Calculated properties

second transition state in the aqueous cleavage of the Si-O bond of Si(OSiH3)F2-OSiH3 (a cluster model of SiO2) by HF with HCl, 3 further explicit waters, etchant at 1 mol/L, its parts already together, associative path; at this point: H transfer
functional: B3LYP-D4/C-PCM
silicon–oxygen separation along the bond to the leaving group: 1.804 Å
absolute value of the imaginary frequency: 445 cm⁻¹

third intermediate in the aqueous cleavage of the Si-O bond of Si(OH)3-OSn(OH)3 (a cluster model of a silicate of Sn) by water (helped by H3PO4), 3 further explicit waters, etchant at 1 mol/L, associative path; at this point: adduct
functional: B3LYP-D4/C-PCM
silicon–oxygen separation along the bond to the leaving group: 1.849 Å